With HSE06 hybrid DFT, we obtain for the (110) face of Ni₃CoSc₄ [P4/mmm] (4.4 Å thick film) a magnetization M of 0.07 μB per atom.

Calculations on Al₂InY₅ [Fmmm] with vdW-DF3-opt1 yield a DOS within ~0.4 eV of E_F of 1.161 states/eV per atom.

With vdW-DF2, we obtain for the (10-10) surface of Mn3Ni [P63/mmc] (4.3 Å film) a DOS within ~0.2 eV of E_F of 1.240 states/eV per atom.

Calculations on ZrAu2Al [Fm-3m] with HSE06 hybrid DFT yield an avg. Fermi velocity v_F of 8.887 10⁵ m/s.

With r2SCAN meta-GGA, we obtain for the (11-20) surface of Mg2Ag3In [P-3m1] (9.4 Å film) an average nearest-neighbor distance of 2.822 Å, a film thickness measured between the outermost atomic centers of 7.614 Å and a smallest interatomic separation of 2.774 Å.

Calculations on a Zr_{V} center in MoVTa₂C₂ [P3m1] (sublattice concentration 1/4) with r2SCAN meta-GGA yield a cell parameter a of 3.071 Å, a cell length c of 9.632 Å, a mean dopant–neighbour distance over the 3 closest atoms of 2.219 Å and a relative variation of the volume per atom of 2.878 %.

Calculations on Hf₃SiN [Cmcm] with PET-MAD-S 1.6 (machine-learned potential) yield a bulk modulus B_0 of 158 GPa.

With DFT-LDA, we obtain for the (100) surface of Ca4Sb2N [I4/mmm] (11.8 Å film) a DOS within ~0.2 eV of E_F of 0.571 states/eV per atom.

Calculations on the (110) face of In₄Sr₃Ge₂ [C2/m] (12.9 Å thick film) with DFT (PBEsol) yield a surface energy per unit area of 0.72 J m-2.

Calculations on an Ag_{Si} center (site 1 of 3) in open-framework silicon (Si24) (Ag doping level: 2.78%) with TASK yield a highest spin moment of any atom of 0.105 μ_B.

With DFT (PBEsol), we obtain for Zn₂Co₅Mn [I4/mmm] a cell parameter a of 3.989 Å, a cell length c of 11.18 Å, a calculated density of 8.967 g cm⁻³, an average nearest-neighbor distance of 2.416 Å and a smallest interatomic separation of 2.396 Å.

Calculations on a neutral Ga vacancy in Ni4Zn3Ga [Pmma] (32-atom cell) with HSEsol yield a DOS within ~0.4 eV of E_F of 0.313 states/eV per atom.

Calculations on the (100) surface of FeIr2Ni [I-4m2] (7.3 Å film) with HSE06 hybrid DFT yield a calculated bandgap energy of 0.00 eV.

With MS0, we obtain for the (112̄0) face of SnPbPo₂ [R3̄m] (6.9 Å thick film) an E_vac − E_F of 4.31 eV.

Calculations on a Cd_{Cu} center (site 2 of 4) in Cu₉AuPd₂ [P4/mmm] (sublattice concentration 1/36) with SevenNet-0 (machine-learned potential) yield an energy of substitution of 0.05 eV.

With MS-PBEl, we obtain for SnIn₃Au₄Cd₄ [P4̄3m] (remark: doubtful) a CdAuSn–CdAuIn mixing energy (F4̄3m endmembers as reference) of -3.250 meV per atom.

With HSE06 hybrid DFT, we obtain for AlGa₃As₃Sb [R3m] an average volume per atom of 24.2 Å³ per atom.

With MACE-MPA-0 (machine-learned potential), we obtain for the (100) surface of TiNb2B2 [P4/mbm] (12.2 Å film) a surface energy per unit area of 2.75 J m-2.

Calculations on a V_{Ca} (q = 0) center (next to 6 Ca and 6 Sr) in LaCa₄Sr₂ [P3m1] (periodic cell with 28 atoms) with HISS yield a DOS within ~0.4 eV of E_F of 1.085 states/eV per atom.

With rev-vdW-DF2, we obtain for a V_{Pt} (q = 0) center in Al₃Pt₂La [P6/mmm] (36-atom cell, chemical potentials of the pure elements) (remark: doubtful: it includes the strain energy of another functional's geometry) an energy of formation of 2.10 eV.

Calculations on a neutral O interstitial in SnGeSe2 [P21/c] (32-atom cell, from the pure elements) with r2SCAN+rVV10 yield an energy of formation of -1.24 eV.

With DFT-LDA, we obtain for a neutral Bi vacancy (site 1 of 2) in Bi2Sb4SeTe8 [P3m1] (45-atom cell) a calculated HOMO-LUMO energy gap ΔE_HL of 0.000 eV and a calculated largest gap near E_F of 0.237 eV.

With DFT (PBEsol), we obtain for Ni₃Co₃Mn₂ [P4mm] (remark: doubtful) a cell parameter a of 3.478 Å and a cell length c of 6.956 Å.

Calculations on a (100)-oriented film of PdYAs (approximately 14 Å thick, indexed in the ordered unit cell, with Lu on the outermost Y sites) with HSE06 hybrid DFT yield a calculated bandgap energy of 0.00 eV.